First-principles data

formula  system  functional  remark  Fermi level, counted upwards from the conduction band minimum, at which the ion takes two electrons and parts into a neutral O vacancy and a distant ion (charge +1) [eV]
F_O in a-InGaZnO4  at an O site originally bonded to Ga at 1.82 Å, Zn at 2.01 Å, In at 2.11 Å  HSE06 (relaxed in HSE06)  a learned potential made the glass; not checked against measurements; one site in one model; includes a lasting rearrangement of the glass  0.31